First-principles data

[r2SCAN ΔSCF on r2SCAN+rVV10 geometries] clean Cu(111), surface Cu atom (bonded to 9 Cu, and to 2 O and Ru of the adsorbate; 0.2 Å below the adsorbate-free surface's top heavy atom) beside the adsorbed product of the step RuO4 → RuO3* + O*, 1.14 nm⁻² coverage (remark: its lab check passed, but had no case like this; the product may have lower forms): Fermi-referenced Cu 2p3/2 XPS binding energy calibrated to a single measured peak = 932.63 eV, EB(Cu 2p3/2) − EB(substrate Cu 2p3/2) = -0.17 eV, Cu 2p3/2 initial-state shift vs. the substrate line = -0.23 eV, final-state relaxation term in BE(Cu 2p3/2) − BE(substrate Cu 2p3/2) = 0.06 eV